Computed values

[HSEsol] GaBi₂SbS₆, 2D slab (remark: doubtful): electron affinity (EA) = 4.9 eV
[DFT-PBEsol] Sn₂CuAu, thin film exposing the (101̄0) face, approx. thickness 7 Å, In instead of the outermost Sn: E_vac − EF = 4.0 eV
[DFT-r2SCAN] PtNiAl2 (I4/mmm), (100) surface, 6.2 Å film: E_vac − EF = 4.9 eV
[DFT-r2SCAN] AuW (Pm3̄m) (remark: doubtful): ρ_calc = 19.05 g cm⁻³
[MACE-MPA-0 (machine-learned potential)] SnGe₂SeTe₂ (P3m1): G_VRH = 13.59 GPa, Hill Young's modulus EH = 35.45 GPa, elastic stiffness coefficient c11 = 66.76 GPa, elastic stiffness coefficient c12 = 21.10 GPa, elastic stiffness coefficient c13 = 22.55 GPa, elastic stiffness coefficient c33 = 29.21 GPa
[DFT (LDA)] TiNb (Cmmm), (100) surface, 8.1 Å slab: calculated band-gap energy = 0.0 eV
[PBEsol+D3(BJ)] ordered InSe₀.₅S₀.₅, 2D slab (remark: doubtful): E_vac − E_VBM = 6.1 eV
[DFT-r2SCAN] iron monoboride (Pnma): magnetic moment per atom = 0.9 μ_B/atom; vs lab value: saturation moment per atom 0.56 μB (extrapolated to 0 K)
[MACE-MPA-0 (machine-learned potential)] Zr₂HfN₃ (P2₁/m) (remark: without LO-TO splitting): maximum zone-center phonon frequency (no LO-TO splitting) = 482 cm⁻¹
[HSE06@PBE] ordered ZnSe₀.₅Te₀.₅ (P3m1): calculated smallest valence-to-conduction band gap at the same k-point = 1.230 eV; vs lab value: ZnSe0.5Te0.5 (alloy, F-43m): band gap 2.3 eV
[PET-OMat-S (machine-learned potential)] ordered GaSb₀.₅As₀.₅ (Pmm2), V(Ga) (q = 0) (next to 1 As and 3 Sb), 24-atom simulation cell, with respect to the elemental phases: E_form = 2.0 eV
[MACE-MPA-0 (machine-learned potential)] ordered Hf₀.₅Zr₀.₅GeO₄ (Cm): G_VRH = 25.41 GPa, Hill Young's modulus EH = 71.73 GPa, largest normal-mode wavenumber at the simulation cell's Brillouin-zone center = 853.5 cm⁻¹, enthalpy of mixing ΔH_mix from the C2/m end members ZrGeO₄ and HfGeO₄ = 0.603 meV per atom, VRH Poisson's ratio = 0.411, polycrystalline longitudinal elastic wave velocity vl = 5.464 km s⁻¹